Calculated properties

We ran r²SCAN on an In atom (with a share of the trapped electrons; neighbours O at 2.11, 2.34, 2.43 and 2.64 Å; nearest metal In at 2.97 Å; 1.62 Å from the defect) at an O vacancy holding one H (charge -1; as H on metal; the missing O was bonded to 3 In and 1 Zn; nearest metals In at 1.6 Å, In at 2.0 Å, Zn at 2.1 Å, In at 2.7 Å and In at 3.4 Å) in In-Ga-Zn oxide (amorphous, 5:1:3 metal atomic ratio) (remark: not checked against measurements; a learned potential made the glass; it may ionize in a larger cell; metals trap two of the electrons, and in HSE06 such forms are almost never as stable as charge +1; without the cell's charged background, about 0.2 eV higher per unit of positive charge; with the core hole its sign may differ) and found that its In 1s binding energy shift without final-state effects, relative to the In average in the defect-free film is 0.71 eV and its initial-state chemical shift of the In 1s XPS binding energy from the same atom's defect-free value is 0.37 eV.

We ran r²SCAN on an In atom (bonded to 6 O; 3.00 Å from the defect) at an O vacancy holding two H (charge 0; as two H on metals; the missing O was bonded to 4 In; nearest metals In at 1.9 Å, In at 2.1 Å, In at 2.4 Å, In at 2.6 Å and In at 3.4 Å) in amorphous indium-zinc oxide (2:1 In:Zn) (remark: not checked against measurements; a learned potential made the glass; with the core hole its sign may differ) and found that its In 1s binding energy shift without final-state effects, relative to the In average in the defect-free film is 0.34 eV and its initial-state chemical shift of the In 1s XPS binding energy from the same atom's defect-free value is 0.12 eV.

When an In atom (bonded to 6 O; to 5 O without the defect; 3.17 Å from the defect) at an O vacancy holding one H (charge -1; as H on metal; the missing O was bonded to 1 In and 2 Ga; nearest metals In at 1.7 Å, Ga at 1.9 Å, Ga at 1.9 Å, Ga at 3.2 Å and Ga at 3.6 Å) in In-Ga-Zn oxide (amorphous, 1:4:1 metal atomic ratio) is calculated with r²SCAN (remark: not checked against measurements; a learned potential made the glass; metals trap two of the electrons, and in HSE06 such forms are almost never as stable as charge +1; without the cell's charged background, about 0.2 eV higher per unit of positive charge; with the core hole its sign may differ), the In 1s binding energy shift without final-state effects, relative to the In average in the defect-free film is 0.41 eV and the initial-state chemical shift of the In 1s XPS binding energy from the same atom's defect-free value is -0.12 eV.

When an In atom (bonded to 5 O; to 6 O without the defect; 2.53 Å from the defect) at an O vacancy (charge +2; the missing O was bonded to 2 In and 1 Ga; nearest metals Ga at 1.9 Å, In at 2.5 Å, In at 2.8 Å, In at 3.2 Å and In at 3.6 Å) in amorphous In-Ga oxide (In:Ga = 2:1) is calculated with r²SCAN (remark: not checked against measurements; a learned potential made the glass; includes a lasting rearrangement of the glass; without the cell's charged background, about 0.2 eV higher per unit of positive charge; with the core hole its sign may differ), the In 1s binding energy shift without final-state effects, relative to the In average in the defect-free film is 0.28 eV and the initial-state chemical shift of the In 1s XPS binding energy from the same atom's defect-free value is 0.33 eV.

When an In atom (bonded to 4 O; 3.92 Å from the defect) at interstitial H (charge -1; as H on metal; nearest metals Zn at 1.7 Å, Ga at 2.0 Å, Zn at 2.0 Å, Ga at 3.1 Å and Zn at 3.2 Å) in amorphous In-Ga-Zn oxide (In:Ga:Zn = 2:1:2) is calculated with r²SCAN (remark: not checked against measurements; a learned potential made the glass; usually not the lowest form at this charge; without the cell's charged background, about 0.2 eV higher per unit of positive charge; with the core hole its sign may differ), the In 1s binding energy shift without final-state effects, relative to the In average in the defect-free film is -0.25 eV and the initial-state chemical shift of the In 1s XPS binding energy from the same atom's defect-free value is 0.07 eV.

We ran r²SCAN on an In atom (neighbours O at 2.09, 2.10, 2.15, 2.15 and 2.20 Å; nearest metal Zn at 2.99 Å; 2.35 Å from the defect) at an O vacancy (charge +2; the missing O was bonded to 4 In; nearest metals In at 2.2 Å, In at 2.3 Å, In at 2.4 Å, In at 2.8 Å and Zn at 3.2 Å) in amorphous In-Zn oxide (In:Zn = 1:1) (remark: not checked against measurements; a learned potential made the glass; without the cell's charged background, about 0.2 eV higher per unit of positive charge; with the core hole its sign may differ) and found that its In 1s binding energy shift without final-state effects, relative to the In average in the defect-free film is 0.32 eV and its initial-state chemical shift of the In 1s XPS binding energy from the same atom's defect-free value is 0.63 eV.

We ran r²SCAN on an In atom (bonded to 6 O; 2.64 Å from the defect) at interstitial H (charge +1; as a hydroxyl; nearest metals Ga at 2.5 Å, In at 2.6 Å, In at 2.7 Å, In at 2.8 Å and In at 2.8 Å) in In-Ga-Zn oxide (amorphous, 3:2:1 metal atomic ratio) (remark: not checked against measurements; a learned potential made the glass; without the cell's charged background, about 0.2 eV higher per unit of positive charge; with the core hole its sign may differ) and found that its In 1s binding energy shift without final-state effects, relative to the In average in the defect-free film is -0.13 eV and its initial-state chemical shift of the In 1s XPS binding energy from the same atom's defect-free value is 0.25 eV.

We ran r²SCAN on an In atom (bonded to 4 O; to 5 O without the defect; 3.94 Å from the defect) at interstitial H (charge -1; as H on metal; nearest metals Ga at 1.6 Å, In at 2.2 Å, Zn at 2.6 Å, Zn at 2.7 Å and Ga at 3.6 Å) in In-Ga-Zn oxide (amorphous, 1:1:2 metal atomic ratio) (remark: not checked against measurements; a learned potential made the glass; usually not the lowest form at this charge; includes a lasting rearrangement of the glass; without the cell's charged background, about 0.2 eV higher per unit of positive charge; with the core hole its sign may differ) and found that its In 1s binding energy shift without final-state effects, relative to the In average in the defect-free film is 0.22 eV and its initial-state chemical shift of the In 1s XPS binding energy from the same atom's defect-free value is 0.06 eV.

We ran r²SCAN on an In atom (bonded to 5 O; 3.28 Å from the defect) at interstitial H (charge -1; as H on metal; nearest metals Zn at 1.6 Å, In at 2.0 Å, In at 3.3 Å, In at 3.3 Å and Zn at 3.4 Å) in amorphous In-Ga-Zn oxide (In:Ga:Zn = 5:1:6) (remark: not checked against measurements; a learned potential made the glass; usually not the lowest form at this charge; without the cell's charged background, about 0.2 eV higher per unit of positive charge; with the core hole its sign may differ) and found that its In 1s binding energy shift without final-state effects, relative to the In average in the defect-free film is -0.24 eV and its initial-state chemical shift of the In 1s XPS binding energy from the same atom's defect-free value is 0.27 eV.

We ran r²SCAN on an In atom (with a share of the trapped electrons; neighbours O at 2.12, 2.15, 2.19 and 2.23 Å; nearest metal In at 2.91 Å; 5.06 Å from the defect) at an O vacancy holding one H (charge -1; as H on metal; the missing O was bonded to 3 In and 1 Ga; nearest metals In at 1.9 Å, In at 2.0 Å, Ga at 2.1 Å, In at 2.7 Å and Ga at 3.7 Å) in amorphous In-Ga oxide (In:Ga = 3:1) (remark: not checked against measurements; a learned potential made the glass; it may ionize in a larger cell; metals trap two of the electrons, and in HSE06 such forms are almost never as stable as charge +1; without the cell's charged background, about 0.2 eV higher per unit of positive charge; with the core hole its sign may differ) and found that its In 1s binding energy shift without final-state effects, relative to the In average in the defect-free film is 0.29 eV and its initial-state chemical shift of the In 1s XPS binding energy from the same atom's defect-free value is 0.22 eV.

We ran r²SCAN on an In atom (bonded to 6 O; 2.64 Å from the defect) at an O vacancy holding two H (charge +2; as one H on metal and a hydroxyl; the missing O was bonded to 2 In and 1 Ga; nearest metals Ga at 1.8 Å, In at 2.3 Å, In at 2.9 Å, In at 3.7 Å and Ga at 3.7 Å) in amorphous indium-gallium oxide (1:1 In:Ga) (remark: not checked against measurements; a learned potential made the glass; without the cell's charged background, about 0.2 eV higher per unit of positive charge; with the core hole its sign may differ) and found that its In 1s binding energy shift without final-state effects, relative to the In average in the defect-free film is 0.26 eV and its initial-state chemical shift of the In 1s XPS binding energy from the same atom's defect-free value is 0.13 eV.

We ran r²SCAN on an In atom (bonded to 6 O; 3.33 Å from the defect) at two interstitial H from a split H2 (charge 0; as one H on metal and a hydroxyl; the metals nearest to either H are Zn at 1.6 Å, Ga at 2.4 Å, Zn at 2.5 Å, Ga at 2.6 Å and Zn at 2.7 Å) in amorphous InGaZnO4 of low density (5.53 g/cm³) (remark: not checked against measurements; a learned potential made the glass; with the core hole its sign may differ) and found that its In 1s binding energy shift without final-state effects, relative to the In average in the defect-free film is 0.23 eV and its initial-state chemical shift of the In 1s XPS binding energy from the same atom's defect-free value is 0.04 eV.

When an In atom (bonded to 5 O; to 6 O without the defect; 2.42 Å from the defect) at an O vacancy (charge 0; the missing O was bonded to 3 In and 1 Zn; nearest metals In at 1.9 Å, Zn at 2.3 Å, In at 2.4 Å, In at 2.5 Å and Zn at 2.8 Å) in In-Ga-Zn oxide (amorphous, 2:1:3 metal atomic ratio) is calculated with r²SCAN (remark: not checked against measurements; a learned potential made the glass; it may ionize in a larger cell; with the core hole its sign may differ), the In 1s binding energy shift without final-state effects, relative to the In average in the defect-free film is -0.17 eV and the initial-state chemical shift of the In 1s XPS binding energy from the same atom's defect-free value is 0.25 eV.

When an In atom (bonded to 6 O; 3.95 Å from the defect) at an O vacancy (charge +2; the missing O was bonded to 3 In; nearest metals In at 2.1 Å, In at 2.2 Å, In at 2.5 Å, In at 3.4 Å and In at 3.8 Å) in glassy In₂O₃ is calculated with r²SCAN (remark: not checked against measurements; a learned potential made the glass; without the cell's charged background, about 0.2 eV higher per unit of positive charge; with the core hole its sign may differ), the In 1s binding energy shift without final-state effects, relative to the In average in the defect-free film is -0.59 eV and the initial-state chemical shift of the In 1s XPS binding energy from the same atom's defect-free value is 0.04 eV.

We ran r²SCAN on an In atom (bonded to 6 O; 3.74 Å from the defect) at an O vacancy with one H 4.1 Å away (charge -1; as H on metal; the missing O was bonded to 1 In and 3 Zn; the metals nearest to the vacant site are In at 1.4 Å, Zn at 1.8 Å, Zn at 2.1 Å, Zn at 2.7 Å and Zn at 3.3 Å) in amorphous In-Zn oxide (In:Zn = 1:3) (remark: not checked against measurements; a learned potential made the glass; it may ionize in a larger cell; metals trap two of the electrons, and in HSE06 such forms are almost never as stable as charge +1; without the cell's charged background, about 0.2 eV higher per unit of positive charge; with the core hole its sign may differ) and found that its In 1s binding energy shift without final-state effects, relative to the In average in the defect-free film is 0.00 eV and its initial-state chemical shift of the In 1s XPS binding energy from the same atom's defect-free value is 0.14 eV.

We ran r²SCAN on an In atom (bonded to 6 O; 3.69 Å from the defect) at interstitial H (charge -1; as a hydroxyl; nearest metals Zn at 2.2 Å, In at 2.4 Å, In at 2.6 Å, In at 2.8 Å and Ga at 3.3 Å) in amorphous In-Ga-Zn oxide (In:Ga:Zn = 2:3:1) (remark: not checked against measurements; a learned potential made the glass; metals trap two of the electrons, and in HSE06 such forms are almost never as stable as charge +1; without the cell's charged background, about 0.2 eV higher per unit of positive charge; with the core hole its sign may differ) and found that its In 1s binding energy shift without final-state effects, relative to the In average in the defect-free film is -0.17 eV and its initial-state chemical shift of the In 1s XPS binding energy from the same atom's defect-free value is -0.16 eV.

When an In atom (bonded to 4 O and 1 H; to 5 O without the defect; 2.17 Å from the defect) at interstitial H (charge -1; as H on metal; nearest metals Zn at 1.7 Å, In at 2.2 Å, In at 2.4 Å, Zn at 3.1 Å and In at 3.1 Å) in amorphous indium-zinc oxide (5:1 In:Zn) is calculated with r²SCAN (remark: not checked against measurements; a learned potential made the glass; usually not the lowest form at this charge; includes a lasting rearrangement of the glass; without the cell's charged background, about 0.2 eV higher per unit of positive charge; with the core hole its sign may differ), the In 1s binding energy shift without final-state effects, relative to the In average in the defect-free film is -0.38 eV and the initial-state chemical shift of the In 1s XPS binding energy from the same atom's defect-free value is 0.14 eV.

We ran r²SCAN on an In atom (bonded to 5 O; 3.95 Å from the defect) at an O vacancy holding two H (charge +2; as one H on metal and a hydroxyl; the missing O was bonded to 2 In and 2 Zn; nearest metals In at 2.1 Å, Zn at 2.1 Å, Zn at 2.4 Å, In at 2.8 Å and Zn at 3.0 Å) in amorphous indium-zinc oxide (1:2 In:Zn) (remark: not checked against measurements; a learned potential made the glass; without the cell's charged background, about 0.2 eV higher per unit of positive charge; with the core hole its sign may differ) and found that its In 1s binding energy shift without final-state effects, relative to the In average in the defect-free film is -0.28 eV and its initial-state chemical shift of the In 1s XPS binding energy from the same atom's defect-free value is -0.01 eV.

When an In atom (bonded to 6 O; 3.90 Å from the defect) at an O vacancy holding one H (charge -1; as H on metal; the missing O was bonded to 3 Ga; nearest metals Ga at 1.6 Å, In at 2.2 Å, Ga at 2.3 Å, Ga at 2.9 Å and Ga at 3.4 Å) in amorphous indium-gallium oxide (1:2 In:Ga) is calculated with r²SCAN (remark: not checked against measurements; a learned potential made the glass; metals trap two of the electrons, and in HSE06 such forms are almost never as stable as charge +1; without the cell's charged background, about 0.2 eV higher per unit of positive charge; with the core hole its sign may differ), the In 1s binding energy shift without final-state effects, relative to the In average in the defect-free film is -0.71 eV and the initial-state chemical shift of the In 1s XPS binding energy from the same atom's defect-free value is -0.38 eV.

When an In atom (neighbours O at 2.08, 2.16, 2.21, 2.25 and 2.33 Å; nearest metal Zn at 2.99 Å; 2.83 Å from the defect) at interstitial H (charge +1; as a hydroxyl; nearest metals Ga at 2.5 Å, Zn at 2.5 Å, Zn at 2.6 Å, In at 2.8 Å and Ga at 3.0 Å) in In-Ga-Zn oxide (amorphous, 1:2:1 metal atomic ratio) is calculated with r²SCAN (remark: not checked against measurements; a learned potential made the glass; without the cell's charged background, about 0.2 eV higher per unit of positive charge; with the core hole its sign may differ), the In 1s binding energy shift without final-state effects, relative to the In average in the defect-free film is 1.11 eV and the initial-state chemical shift of the In 1s XPS binding energy from the same atom's defect-free value is 0.53 eV.

We ran r²SCAN on an In atom (bonded to 5 O; 3.68 Å from the defect) at an O vacancy holding one H (charge -1; as H on metal; the missing O was bonded to 1 Ga and 2 Zn; nearest metals Ga at 1.6 Å, Zn at 1.7 Å, Zn at 2.3 Å, Zn at 3.1 Å and Zn at 3.2 Å) in In-Ga-Zn oxide (amorphous, 1:1:4 metal atomic ratio) (remark: not checked against measurements; a learned potential made the glass; metals trap two of the electrons, and in HSE06 such forms are almost never as stable as charge +1; without the cell's charged background, about 0.2 eV higher per unit of positive charge; with the core hole its sign may differ) and found that its In 1s binding energy shift without final-state effects, relative to the In average in the defect-free film is 0.10 eV and its initial-state chemical shift of the In 1s XPS binding energy from the same atom's defect-free value is 0.01 eV.

When an In atom (bonded to 6 O; 2.80 Å from the defect) at interstitial H (charge -1; as a hydroxyl; nearest metals Zn at 2.5 Å, In at 2.5 Å, In at 2.7 Å, In at 2.8 Å and In at 3.0 Å) in In-Ga-Zn oxide (amorphous, 4:1:1 metal atomic ratio) is calculated with r²SCAN (remark: not checked against measurements; a learned potential made the glass; metals trap two of the electrons, and in HSE06 such forms are almost never as stable as charge +1; includes a lasting rearrangement of the glass; without the cell's charged background, about 0.2 eV higher per unit of positive charge; with the core hole its sign may differ), the In 1s binding energy shift without final-state effects, relative to the In average in the defect-free film is -0.33 eV and the initial-state chemical shift of the In 1s XPS binding energy from the same atom's defect-free value is -0.25 eV.

We ran r²SCAN on an In atom (with a share of the trapped electrons; neighbours O at 2.13, 2.20 and 2.30 Å; nearest metal In at 2.93 Å; 3.19 Å from the defect) at interstitial H (charge -1; as a hydroxyl; nearest metals Ga at 2.6 Å, Ga at 2.7 Å, In at 2.7 Å, In at 2.8 Å and In at 3.2 Å) in amorphous In-Ga-Zn oxide (In:Ga:Zn = 3:1:1) (remark: not checked against measurements; a learned potential made the glass; metals trap two of the electrons, and in HSE06 such forms are almost never as stable as charge +1; without the cell's charged background, about 0.2 eV higher per unit of positive charge; with the core hole its sign may differ) and found that its In 1s binding energy shift without final-state effects, relative to the In average in the defect-free film is 0.45 eV and its initial-state chemical shift of the In 1s XPS binding energy from the same atom's defect-free value is 0.14 eV.

We ran r²SCAN on an In atom (bonded to 5 O and 1 H; to 6 O without the defect; 2.20 Å from the defect) at an O vacancy holding one H (charge +1; as H on metal; the missing O was bonded to 1 In, 1 Ga and 1 Zn; nearest metals Ga at 1.8 Å, Zn at 2.0 Å, In at 2.2 Å, In at 3.3 Å and In at 3.7 Å) in In-Ga-Zn oxide (amorphous, 10:1:1 metal atomic ratio) (remark: not checked against measurements; a learned potential made the glass; the structure isn't a minimum in HSE06; without the cell's charged background, about 0.2 eV higher per unit of positive charge; with the core hole its sign may differ) and found that its In 1s binding energy shift without final-state effects, relative to the In average in the defect-free film is -0.47 eV and its initial-state chemical shift of the In 1s XPS binding energy from the same atom's defect-free value is 0.47 eV.